r2SCAN meta-GGA gives MgCd2Se3 (10-10) (P-3m1, no. 164) (t_film = 10.3 Å) an E_vac − E_CBM of 4.43 eV.
r2SCAN meta-GGA gives ThCd2 (11-20) (P6/mmm, no. 191) (t_film = 10.0 Å) a surface energy σ of 1.00 J/m^2.
HSE06 hybrid DFT predicts that ordered Mg0.4Cd0.6S0.4Se0.6 (Cm, no. 8) has an atomic volume of 26.4 Å^3/atom.
HSE06 hybrid DFT predicts that a neutral O vacancy (site 2 of 2) in BaTa5O8 (P4/m) (28-atom cell) has a N(E) within ~0.4 eV of EF of 0.129 states/eV per atom.
AM05 gives Ti4SnBiN2 (11-20) (P-6m2, no. 187) (t_film = 8.0 Å) a N(E) within ~0.2 eV of EF of 0.639 states/eV per atom.
r2SCAN meta-GGA gives V2MoCr (110) (P4/mmm, no. 123) (t_film = 6.3 Å) an electron work function of 4.77 eV.
mBEEF gives Va(Hf)^0 (site 2 of 3) in Hf5TiN6 (P2/m, no. 10) (24 atoms per supercell) a N(E) within ~0.4 eV of EF of 0.286 states/eV per atom.
PBEsol+DMFT gives Va(Mn)^0 (site 1 of 2) in Mn3Pd12Sb (P4/mmm, no. 123) (32 atoms per supercell) a long-time d-shell moment in the paramagnet (maximum over sites) of 4.153 Bohr magnetons and an instantaneous d-shell moment (maximum over sites) of 4.225 Bohr magnetons.
r2SCAN+D3(BJ) gives Pt(Mg)^0 in MgPt3O8 (R-3m, no. 166) (48 atoms per supercell) a mean radial displacement of the defect's first coordination shell (positive outward) of -0.083 angstrom and a largest displacement magnitude among host-lattice atoms of 0.087 angstrom.
r2SCAN meta-GGA gives Co4Pd3 (P3m1, no. 156) a N(E) within ~0.4 eV of EF of 0.858 states/eV per atom, a near-EF spin polarization of -67.59 % and a largest local magnetic moment (spin contribution) of 2.186 Bohr magnetons.
SevenNet-0 (machine-learned potential) gives TiPdNiGa (F-43m, no. 216) a lowest zone-center optical phonon frequency (negative if imaginary) of 31.51 cm^-1.
HSE06 hybrid DFT predicts that PdPtAuZn (I4/mmm, no. 139) (remark: doubtful: it includes the strain energy of another functional's geometry) has a ΔEf of -0.43 eV atom⁻¹.
WC predicts that Hf4NiPtSi6 (Fmm2, no. 42) (remark: doubtful: it includes the strain energy of another functional's geometry) has a ΔEf of -0.72 eV atom⁻¹.
r2SCAN meta-GGA gives an ultrathin sheet of ordered SnPtS0.5Se3.5 (Cm, no. 8) (2-layer slab) (remark: doubtful) an ionization potential of 5.90 eV.
HISS gives CaScAuTe3 (110) (P21/m, no. 11) (t_film = 10.9 Å) (remark: doubtful: it includes the strain energy of another functional's geometry) a surface energy σ of 0.43 J/m^2.
r2SCAN meta-GGA predicts that Ti4SiC2As (11-20) (P-6m2, no. 187) (t_film = 7.7 Å) has a surface energy σ of 2.19 J/m^2.
r2SCAN meta-GGA gives Ba2LaFe3O9 (P-3m1, no. 164) a N(E) within ~0.4 eV of EF of 0.188 states/eV per atom, a near-EF spin polarization of 9.46 % and a largest local magnetic moment (spin contribution) of 3.627 Bohr magnetons.
r2SCAN meta-GGA predicts that Va(O)^0 (next to 2 Rh and 1 Te) in MnRh2TeO8 (P2/m, no. 10) (24 atoms per supercell) has a N(E) within ~0.4 eV of EF of 0.329 states/eV per atom, a near-EF spin polarization of 13.08 %, a net spin magnetization integrated over the cell of 6.057 Bohr magnetons and a largest local magnetic moment (spin contribution) of 2.699 Bohr magnetons.
DFT (PBEsol) predicts that Va(Se)^0 (site 1 of 2) in Sc5AsSe4 (Immm, no. 71) (30-atom host supercell, chemical potentials taken from the elemental phases) has an energy of formation of 3.75 eV.
MS0 gives Va(P)^0 in BaSrPBr (R3m, no. 160) (28 atoms per supercell) (remark: doubtful) a net spin magnetization integrated over the cell of 0.013 Bohr magnetons and a largest local magnetic moment (spin contribution) of 0.005 Bohr magnetons.
HSE06 hybrid DFT predicts that ordered In0.6Ga0.4P0.8Sb0.2 (010) (Cm, no. 8) (t_film = 6.2 Å) has a surface energy σ of 0.69 J/m^2.
DFT (PBEsol) predicts that Cd2GeAs4 (Pnma, no. 62) has a ΔEf of -0.05 eV atom⁻¹.
HSE06 hybrid DFT predicts that the (11-20) surface of CaMg2AsSb (P3m1) (13.5 Å film) has a computed band-gap energy of 1.68 eV.
DFT (PBEsol) predicts that a (100) thin film of TbIr2Ge2 (thickness ≈ 8 Å, Rh substituted for the outermost Ir) has an average nearest-neighbor distance of 2.540 angstrom, a thickness excluding van der Waals radii of 6.630 angstrom and a substituent–host NN distance in the slab of 2.445 angstrom.